First-principles data

CHGNet 0.3.0 (machine-learned potential) gives Ru2Th in Fd-3m (under biaxial strain of +2% in the (001) plane) a lowest optical phonon at the zone centre (negative if imaginary) of -80.05 cm⁻¹.
Stillinger-Weber (force field) predicts that ordered Hg0.5Zn0.5S in P3m1 (uniaxial [11-20] strain of -1.5%) has a lowest optical phonon at the zone centre (negative if imaginary) of 73.49 cm⁻¹.
PET-OMat-S (machine-learned potential) predicts that ordered CdTe0.5S0.5 in P-4m2 has a lowest optical phonon at the zone centre (negative if imaginary) of 42.63 cm⁻¹.
DFT (PBEsol) gives ordered In0.5Al0.5N in P4/mmm a lowest optical phonon at the zone centre (negative if imaginary) of -110.9 cm⁻¹.
DFT (PBEsol) gives Pb2HfTiO6 in I4mm (at 7.5 GPa) a lowest optical phonon at the zone centre (negative if imaginary) of -85.75 cm⁻¹, a mean electronic relative permittivity of 7.083, a long-wavelength refractive index (mean over directions) of 2.661 and a birefringence (extraordinary less ordinary index) of -0.047.
PET-OMAD-S+D3(BJ) (machine-learned potential) predicts that HfSSe in P3m1 (+2% strain along [11-20], no Poisson relaxation) has a lowest optical phonon at the zone centre (negative if imaginary) of 110.7 cm⁻¹.
PBE+D3(BJ) predicts that As2SeTe2 in R3m has a lowest optical phonon at the zone centre (negative if imaginary) of 25.36 cm⁻¹.
DFT (PBEsol) gives AlPO4 (aluminum orthophosphate) in I-4 (uniaxial [110] strain of +1.2%) a lowest optical phonon at the zone centre (negative if imaginary) of 105.5 cm⁻¹.
PET-OMAD-S (machine-learned potential) predicts that CGe3Si8 in Cm has a lowest optical phonon at the zone centre (negative if imaginary) of 62.33 cm⁻¹.
SevenNet-l3i5 (machine-learned potential) predicts that F3RbSn in Pm-3m has a lowest optical phonon at the zone centre (negative if imaginary) of -116.7 cm⁻¹.
SevenNet-l3i5 (machine-learned potential) predicts that Co2O8ReW in P2 has a lowest optical phonon at the zone centre (negative if imaginary) of 36.11 cm⁻¹.
DFT (PBEsol) predicts that S2SeZn3 in P3m1 has a lowest optical phonon at the zone centre (negative if imaginary) of 32.04 cm⁻¹, a mean electronic relative permittivity of 6.412 and a long-wavelength refractive index (mean over directions) of 2.532.
DFT (PBE) gives ordered Sn0.5Si0.5O2 in Cmmm (uniaxial [100] strain of -1%) a lowest optical phonon at the zone centre (negative if imaginary) of 136.8 cm⁻¹ and a mean electronic relative permittivity of 4.134.
EAM (force field) gives Mo3Ta in Pm-3n a lowest optical phonon at the zone centre (negative if imaginary) of 96.45 cm⁻¹.
MACE-MPA-0+D3(BJ) (machine-learned potential) predicts that La3N5Sc2 in C2/m has a lowest optical phonon at the zone centre (negative if imaginary) of -175.0 cm⁻¹.
PBE+U+D3(BJ) predicts that AgCu3O2 in R-3m has a lowest optical phonon at the zone centre (negative if imaginary) of 61.63 cm⁻¹.